Formula  Symmetry  Case  Functional  Remark  Result
V5B6 (vanadium boride)  Pmma  (110)-oriented surface  r2SCAN  -  surface energy 3.34 J m⁻²
P63/mmc PdTe(0001) on Pna21 ZnCl2(100)  -  -  r2SCAN+rVV10  -  minimum interfacial distance 2.71 Å
Pm-3m ScPt3(110) on Pbcn V2C(010)  -  -  r2SCAN+rVV10  -  work of separation 4.53 J m⁻²; minimum interfacial distance 2.01 Å; work function difference (film minus the substrate) 1.05 eV
NiCl2(0001) grown on NiPS3(001)  -  -  r2SCAN+rVV10 with HSE06 band edges  -  valence band offset (film relative to the substrate) -1.31 eV; conduction band offset (film relative to the substrate) -0.0713 eV
Nd-Pt-Al compound Nd2PtAl3  R-3m  partner: Mg(0001)  r2SCAN+rVV10  -  W_ad on Mg(0001) (r²SCAN+rVV10) 2.22 J m⁻²; wetting ratio W_ad/2γ with Mg(0001) (r²SCAN+rVV10) 1.57
SnF4(001)/WSe2(0001) stack  -  -  r2SCAN+rVV10  -  work of separation 0.247 J m⁻²; minimum interfacial distance 3.07 Å; interface dipole Δ 1.83 eV
SrCl2(111)/LaSeF(0001) stack  -  -  r2SCAN+rVV10  -  work of separation 0.480 J m⁻²; minimum interfacial distance 2.44 Å; interface dipole Δ 0.467 eV
Sr(001)/La2O3(0001)  -  -  r2SCAN+rVV10  this method failed a lab check: a work of adhesion's change between two substrates  work of separation 0.640 J m⁻²; work of adhesion W_ad (at most 2γ_metal) 0.645 J m⁻²; equilibrium contact angle 57.3 °
Co2MnSi(110)/MoO3(100) stack  -  -  r2SCAN+rVV10  this method failed a lab check: work of separation  work of separation 1.02 J m⁻²
CaO(100) grown on SnO(001)  -  -  r2SCAN+rVV10 with HSE06 band edges  -  valence band offset (film relative to the substrate) -1.24 eV; conduction band offset (film relative to the substrate) 3.83 eV
SnF4(001)/InP(110) stack, lattice match 2  -  -  r2SCAN+rVV10  -  work of separation 0.408 J m⁻²; minimum interfacial distance 2.33 Å; interface dipole Δ 1.59 eV
Hf4Mo2GaC5 (hafnium molybdenum gallium carbide)  P63/mmc  partner: Cu(111)  r2SCAN+rVV10  -  W_ad on Cu(111) (r²SCAN+rVV10) 4.23 J m⁻²
Nd-Pt-Al compound NdPtAl3  I4mm  -  PBEsol  -  mass per unit volume 7.15 g/cm³; energy above the convex hull of competing phases 22 meV per atom; electronic DOS g(E_F) 0.47 per eV per atom
BaPd(010)/NbIr(101) stack  -  -  r2SCAN+rVV10  -  work of separation 1.95 J m⁻²; minimum interfacial distance 2.75 Å; work function difference (film minus the substrate) -2.26 eV
InxGa1−xSb (x = 0.375)/AlAs1−xSbx (x = 0.6875) heterojunction, strained to In0.125Al0.875Sb (001)  -  -  HSE06 with spin–orbit coupling  -  conduction band offset (second layer relative to the first layer) 0.413 eV; valence band offset (first layer relative to the second layer) 0.495 eV; calculated E_g(first layer) 0.283 eV; calculated E_g(second layer) 1.19 eV
Li/Ge(001) contact  -  -  r2SCAN  -  interface energy -1.17 J m⁻²